Computed values

* RhPt3 in R-3m, (11-20) slab, 8.2 Å film: r²SCAN E_surf 2.2 J m⁻²
* K3NbO2S2 in Fmm2, (110) surface, 17.2 Å film: HSE E_surf 0.3 J m⁻²
* Fr2KYBr6 in Fm-3m, (110) slab, 16.5 Å film: r²SCAN E_surf 0.1 J m⁻²
* Ti4NiZn in P4/mmm, (101) slab, 11.4 Å film: WC (remark: doubtful: it includes the strain energy of another functional's geometry) E_surf 2.5 J m⁻²
* SrLa7 in Immm, (100) slab, 9.2 Å film: MS1 (remark: doubtful: it includes the strain energy of another functional's geometry) E_surf 0.7 J m⁻²
* BaSrO2 in P-6m2, (11-20) slab, 7.3 Å film: rigid-ion Morse (force field) E_surf 1.0 J m⁻²
* Ti2TaNi in P4/mmm, (110) surface, 4.2 Å film: GGA-PBEsol E_surf 2.2 J m⁻²
* CdSnHg2Se4 in Pmn21, (110) slab, 11.4 Å film: r²SCAN E_surf 0.1 J m⁻²
* Y2Ni2Ga in Immm, (100) surface, 8.3 Å film: DFT-LDA (remark: doubtful: it includes the strain energy of another functional's geometry) E_surf 1.6 J m⁻²
* TaMoSi in P-62m, (10-10) slab, 6.0 Å film: rev-vdW-DF2 (remark: doubtful: it includes the strain energy of another functional's geometry) E_surf 3.0 J m⁻²
* BaAu2P4 in Fddd, (100) slab, 8.2 Å film: r²SCAN (remark: doubtful: it includes the strain energy of another functional's geometry) E_surf 1.0 J m⁻²
* Co3PdNi in Cmcm, (010) slab, 11.2 Å film: r2SCAN+rVV10 (remark: doubtful: it includes the strain energy of another functional's geometry) E_surf 2.1 J m⁻²